Q: What does DFT (r2SCAN) give for ZnBe2O3 (Cmc21, #36)?
A: The electronic permittivity by r2SCAN is 3.36.

Task: estimate the DFT (r2SCAN) result for Mg2ThSiN4 (P3121, #152).
Answer: electronic permittivity by r2SCAN 5.73